Within r²SCAN+rVV10, a Cl atom (bonded to 3 Ni of the surface) of the adsorbed product of the step MoO2Cl2 → MoO2Cl* + Cl* on clean Ni(111) surface (coverage 1.20 × 10¹⁴ cm⁻²) (remark: the product may have lower forms) is found to have a smallest r(Cl–Ni) to a substrate atom of 2.29 Å, a longest Cl–Ni bond length to the surface of 2.30 Å and a vertical position with respect to the top non-H surface atom prior to adsorption of 1.8 Å.